formula, space group, case, method, remark, result
HfO2, Pca21, Cr on Hf's site, r²SCAN with HSE06 band edges, such peaks were too low in GaN; this method missed its lab check on levels, emission maximum assuming radiative electron capture by a center of charge 0 2.93 eV
gas-phase reaction MgBr2 → MgBr + Br, -, -, PBE0-D3(BJ), not checked against measurements, "BDE at 298 K 387.7 kJ mol⁻¹; ΔS(298 K, 1 bar) for the reaction 128 J/(mol K)"
Si substituting for Al at the coincidence interface of Al-terminated θ-CuAl2(001) with two sheets of graphene, -, "1 solute per 1.08 nm², 3:20 surface-cell coincidence, twist 15°, graphene strain 3.5% and -0.4%", RPBE+D4, "the same calculation in r2SCAN missed its lab check; an idealized interface, with no sites tried inside the graphene", "Rice-Wang change in cleavage work per impurity atom (negative when embrittling), impurity left on the CuAl₂ side of the cleaved interface 0.00 eV"
amorphous InGaZnO4 of low density (5.24 g/cm³), -, "O atom (bonded to 2 In and 2 Ga; 2.92 Å from the defect) at an O vacancy holding one H (charge -1; as H on metal; the missing O was bonded to 2 In and 2 Zn; nearest metals Zn at 2.1 Å, In at 2.2 Å, In at 2.3 Å, Zn at 2.3 Å and Ga at 3.4 Å)", LAK on r²SCAN geometries, "such values missed their lab check; a learned potential made the glass; it may ionize in a larger cell; metals trap two of the electrons, and in HSE06 such forms are almost never as stable as charge +1; the sign means little, as η is near 1", oxygen-17 quadrupolar coupling C_Q 2.39 MHz
wurtzite-structure GaN with 8.33% of its cation sites occupied by Nd, -, "zero stress, one Ga₄₄Nd₄N₄₈ SQS supercell, coherent switching path through the planar layered-hexagonal structure", GGA-PBEsol, not checked against measurements, "energy barrier to polarisation reversal, ΔEb 403.7 meV per formula unit; reaction energy of polarization switching, E_final − E_initial, without dopant rearrangement 0.8 meV per formula unit; c-axis spontaneous polarization, half the polarization change on switching 126.3 μC/cm2"
HfF4(100), -, "reaction Hf* + 4 F* + CH3OH(g) → Hf vacancy + HfF3(OCH3)(g) + HF(g) at a top Hf atom (originally bonded to 6 F), 1.52 nm² cell", ωB97M-V//r²SCAN+rVV10, r2SCAN+rVV10 missed its lab check on which materials etch, net reaction energy per atom removed 4.02 eV
an isolated pair of neutral Mg and Co atoms, -, "lowest electronic state found, spin-unrestricted", scalar-relativistic r²SCAN, -, N↑ − N↓ at 0.45 Å separation 1; N↑ − N↓ at 0.5 Å separation 1; N↑ − N↓ at 0.6 Å separation 1; N↑ − N↓ at 0.7 Å separation 1; N↑ − N↓ at 0.8 Å separation 1; N↑ − N↓ at 0.9 Å separation 1
ZrN, "Fm3̄m, No. 225", chlorine trapped by the nitrogen vacancy, r2SCAN meta-GGA, "not checked against measurements; the small cell strains the interstitial, raising its energy", log₁₀(N_vac/N_host) for a trapped Cl fraction of 0.5 at T = 100 °C -74.0; log₁₀(N_vac/N_host) for a trapped Cl fraction of 0.5 at T = 400 °C -40.8; log₁₀(N_vac/N_host) for a trapped Cl fraction of 0.5 at T = 800 °C -25.4
Rh(111) with adsorbed BH₂OC(CH₃)(CHC(CH₃)(O)), -, -, r²SCAN+rVV10//rev-vdW-DF2, "the same calculation in rev-vdW-DF2 missed its lab check; some starts fell apart, so it may be short-lived; the slab's lower magnetic state isn't used", "adsorption energy E_ads (negative = bound) -2.45 eV; formation energy ΔEf with respect to gaseous BH₃, H₂O, CH₄ and H₂ 1.81 eV"
otherwise H-covered Ge(001)-2×1, -, "reaction SiHCl3(g) → SiHCl2* + Cl* (dissociative adsorption; SiHCl2 goes to the Ge atom and Cl to the Si atom) at the two atoms of one dimer (bare Ge and bare Si), 2.56 nm² cell", r²SCAN+rVV10, -, "ZPE(TS) − ZPE(adsorbed state) -0.01 eV; zero-point vibrational contribution to the energy of the activated complex, relative to the separated reactants 0.00 eV; zero-point vibrational contribution to ΔE_ads in the pre-reaction state 0.01 eV; change in the product's energy relative to the separated reactants on including ZPE 0.02 eV"
bare Ru(0001), -, "reaction MoO2Cl2 → MoOCl* + O* + Cl* (in which further bonds part too), 1.01 nm² cell, gas at 10 Pa", transition-state theory on optB88-vdW//r²SCAN+rVV10, r2SCAN+rVV10 missed its lab check on sticking probabilities; a higher saddle may lie on the way; the adsorbed molecule has a nearly broken bond; the saddle may be that of another motion; with estimated vibrations, "log k (base 10, k in s⁻¹) for the surface reaction from the adsorbed state at 250 °C 7.9"
F_O in the TiN(001)/m-HfO₂(010)/TiN(001) stack with 7.5 excess O per nm², -, "monoclinic HfO₂ region, 7.4 Å away from the last atomic plane of the electrode at interface 1, bonded to 3×Hf, 9.4×10¹³ cm⁻²", LAK, one site in one model; not checked against measurements, "defect formation energy at the electrode Fermi level, referenced to F₂ and O₂ molecules -0.36 eV"
single Sc atom on freestanding 1H-TaS₂ monolayer with one S vacancy in the top S layer, -, -, r²SCAN+rVV10 on rev-vdW-DF2 geometries, "not checked against measurements; noisy, as this method makes the sheet falsely magnetic", "through-layer migration barrier for an atom landing on the upper face, relative to its landing site 2.86 eV; crossing barrier from the lower face to the upper face, with the landed adatom as initial state 2.76 eV"
alpha-quartz GeO₂, -, Tiᵢ, HSE06 hybrid DFT, a lower state may be missing; a further charge may be stable; this method missed its lab check, most positive stable charge state 4 e; lowest stable net charge 0.00 e
(100) silicon with a 2×1 dimer reconstruction and every dimer atom singly F-terminated, -, "etch step F2(g) → F (on a further Si and a further Si) + F (on a further Si), with the surface's Si-Si parted (the first reaction of F2 near the C-Si back bond of (*Si)CF3; once the site has reacted with 2 F2; C in place of the reacting Si atom), supercell cross-section 1.18 nm²", RPBE//r²SCAN+rVV10, not checked against measurements, E_ads of the reactant (negative if bound) 0.14 eV; product energy relative to the separated reactants -4.68 eV
beta-Si₃N₄, -, "In_Si, net charge -1 per defect, number density 1 x 10^20/cm^3, scattering by free charge carriers excluded", PBEsol (partly with r²SCAN force constants) + T-matrix and Boltzmann transport, the same calculation in r2SCAN missed its lab check on dopants that give free carriers; the defect's scattering is probably a little low; this method makes the pure crystal's conductivity far too high, average inverse relaxation time for phonon-defect scattering at 2 THz (force-constant change ΔK only) 1.3 ns⁻¹; average inverse relaxation time for phonon-defect scattering at 3 THz (force-constant change ΔK only) 14 ns⁻¹; average inverse relaxation time for phonon-defect scattering at 4 THz (force-constant change ΔK only) 27 ns⁻¹; average inverse relaxation time for phonon-defect scattering at 6 THz (force-constant change ΔK only) 200 ns⁻¹; average inverse relaxation time for phonon-defect scattering at 8 THz (force-constant change ΔK only) 170 ns⁻¹; average inverse relaxation time for phonon-defect scattering at 12 THz (force-constant change ΔK only) 100 ns⁻¹
pair of neutral B and Lu atoms in vacuum, -, "lowest electronic state found, relative to the separated-atom limit", scalar-relativistic Hartree-Fock, not checked against measurements, interatomic potential at 1.6 Å 3.531 eV; interatomic potential at 1.8 Å 0.494 eV; interatomic potential at 2 Å -1.011 eV
gas-phase dissociation MePO3H2⁺ → CH3PO2OH⁺ (rearranged) + H, -, parent molecule: methylphosphonic acid, ωB97M-V//ωB97X-D3(BJ), not checked against measurements, fragmentation energy at 0 K 2.45 eV
a-In–Ga–Zn–O with cation ratio In:Ga:Zn = 2:2:1, -, "O atom (bonded to 2 In, 1 Ga and 1 Zn; 3.88 Å from the defect) at interstitial H (charge +1; as a hydroxyl; nearest metals Ga at 2.3 Å, Ga at 2.5 Å, Ga at 2.6 Å, In at 2.7 Å and In at 3.5 Å)", HSE06 on r²SCAN geometries, such values missed their lab check; a learned potential made the glass; includes a lasting rearrangement of the glass, oxygen-17 quadrupolar coupling C_Q -2.92 MHz
fragmentation of an isolated InCl₂(OCH₂CF₃) molecule into InCl₂⁻ and OCH₂CF₃ upon electron attachment, -, -, PBE0-D3(BJ)//ωB97X-D3(BJ), not checked against measurements, thermochemical onset at 0 K -0.32 eV
"loss of one H atom from adsorbed (CH₃)₃CN to the surface, forming CH₃C(CH₂)(CH₃)N* and H*, on Si-terminated MoSi₂(112) in the tetragonal phase", -, -, optB88-vdW//rev-vdW-DF2, the same calculation in rev-vdW-DF2 missed its lab check, activation energy (Ea) relative to the adsorbed reactant state 1.91 eV
Ga-doped monoclinic Hf₀.₅Zr₀.₅O₂ (P21/c) with Ga on 6.25% of cation sites and charge-compensating vacancies on 1.56% of O sites, -, "lattice-matched to the polar phase's (111) plane under +3% biaxial strain, own minimum-energy orientation, cation disorder from a single Hf₁₅Zr₁₅Ga₂O₆₃ SQS", GGA-PBEsol, not checked against measurements, "⟨ε^S⟩, static relative permittivity 21.6; static permittivity normal to the film at fixed strain, with its long axis at about 55° to the film's normal, its twofold axis at about 55° to the film's normal and the normal within its obtuse angle 21.0; direction-averaged optical permittivity 5.21; minimum principal value of the static relative permittivity tensor at fixed strain 18.3; middle eigenvalue of the static dielectric tensor at fixed strain 21.4; highest principal component of the static clamped-strain permittivity 25.1"
4H-SiC, P63mc, "vacancy of C next to a vacancy of Si, 4H polytype, charge -3, spin 1/2, on the hexagonal site of C and the quasi-cubic site of Si, about Cs symmetry, nucleus: Si with 3 C at 1.90 to 1.95 Å, 3.06 Å from the atom with the most spin, mean of 2 alike", HSE06 hybrid DFT, the isotropic part lacks core polarization, ²⁹Si HFC Axx (principal value of smallest magnitude) -48.5 MHz; ²⁹Si A-tensor principal component of second-largest magnitude -52.6 MHz; ²⁹Si A-tensor eigenvalue of greatest magnitude -79.8 MHz
midpoint configuration between AbC AcB and AbC BaC in antiparallel-stacked bilayer SnS₂, -, "stacking read from the bottom up, capitals denote anions, electrostatically doped in a symmetric double-gate geometry, carrier temperature 300 K, ions clamped", r²SCAN+rVV10, not checked against measurements, electronic free energy relative to AbC AcB stacking with 3×10¹³ holes per cm² 16.27 meV per unit cell; electronic free energy relative to AbC AcB stacking with 1×10¹³ holes per cm² 16.45 meV per unit cell; electronic free energy relative to AbC AcB stacking with 0.3×10¹³ holes per cm² 16.43 meV per unit cell; electronic free energy relative to AbC AcB stacking with no carriers 16.41 meV per unit cell; electronic free energy relative to AbC AcB stacking with 0.3×10¹³ electrons per cm² 16.19 meV per unit cell; electronic free energy relative to AbC AcB stacking with 1×10¹³ electrons per cm² 15.76 meV per unit cell
LuNi₂Si₂, "I4/mmm, No. 139", -, r²SCAN+SOC, not checked against measurements, ρ₀λ product along a (constant mean free path approximation) 11.5 ×10⁻¹⁶ Ω m²; ρ₀λ product along c (constant mean free path approximation) 7.44 ×10⁻¹⁶ Ω m²; direction-averaged ρ₀λ product (constant mean free path approximation) 9.75 ×10⁻¹⁶ Ω m²
a-InZnO (In:Zn = 1:3), -, "O atom (bonded to 1 In and 3 Zn; to 1 In and 4 Zn without the defect; 3.10 Å from the defect) at an O vacancy (charge +2; the missing O was bonded to 3 In and 1 Zn; nearest metals Zn at 1.7 Å, In at 2.6 Å, In at 2.7 Å, In at 2.8 Å and Zn at 3.2 Å)", r2SCAN meta-GGA, "not checked against measurements; a learned potential made the glass; includes a lasting rearrangement of the glass; without the cell's charged background, about 0.2 eV higher per unit of positive charge; with the core hole its sign may differ", initial-state chemical shift of the O 1s binding energy from its mean in the defect-free film -0.17 eV; initial-state O 1s core-level binding energy shift relative to the same atom in the defect-free structure -0.29 eV
second transition state in the aqueous cleavage of the Si-O bond of SiF3-OPO(OH)2 (a cluster model of phosphosilicate glass) by OH⁻, -, "3 further explicit waters, etchant at 1 mol/L, associative path; at this point: Si-O breaks", ωB97M-V/SMD//B3LYP-D4, -, Wiberg bond order (WBO) of the silicon–oxygen bond to the leaving group 0.12; IAO net charge q(Si) of the central atom 2.08 e; partial charge on the leaving oxygen from intrinsic atomic orbital analysis -1.04 e
2H-MoS₂, "P6₃/mmc, No. 194", "Na_Mo, Δμi = 0 for all elements, relative to the elemental phases", HSE06 hybrid DFT, a lower state may be missing; a hybrid suits this metal reservoir poorly; not checked against measurements, charge-state -2 formation energy (EF at the VB maximum) 7.23 eV
polar Pca2₁ phase of Hf₀.₅Zr₀.₅O₂ with 6.25 cat.% Ti, -, "lattice-matched to the polar phase's (111) plane under +1% biaxial strain, own minimum-energy orientation, cation disorder from a single Hf₁₅Zr₁₅Ti₂O₆₄ SQS", r²SCAN+rVV10, -, Ti effective coordination number 5.6; mean bond distance of Ti to its bonded neighbours 1.996 Å; Hf effective coordination number 6.7; mean bond distance of Hf to its bonded neighbours 2.133 Å; Zr effective coordination number 6.7; mean bond distance of Zr to its bonded neighbours 2.147 Å
gas-phase dissociation ZnEt(NHMe)⁻ → ZnEt⁻ + NHMe, -, -, ωB97M-V//ωB97X-D3(BJ), not checked against measurements; the ion is at best metastable, fragmentation energy at 0 K 2.00 eV
Ba₅Ga₅Pb, "P6̄m2, No. 187", at the r2SCAN equilibrium geometry, r²SCAN + Boltzmann transport with a constant mean free path, this method missed its lab check; may not be converged, "low-field ordinary Hall constant at 295 K for a field applied along the a direction (positive if hole-like) 13.9 ×10⁻¹⁰ m³/C; low-field ordinary RH (295 K, H ∥ c) -2.03 ×10⁻¹⁰ m³/C; ordinary ⟨RH⟩ (295 K, B → 0, orientation average) 8.57 ×10⁻¹⁰ m³/C"
bare W(110), -, "reaction HfCpCl3 → Hf(C5H5)Cl2* + Cl* (HfCpCl3 = trichloro(cyclopentadienyl)hafnium) at a full inhibitor layer of acetylacetone (enol) (bound by Hacac → C5H7O2* + ½ H2; 2.7 per nm²), 1.48 nm² cell", r²SCAN+rVV10, not checked against measurements, "reaction energy to the adsorbed products, relative to the separated reactants 1.02 eV"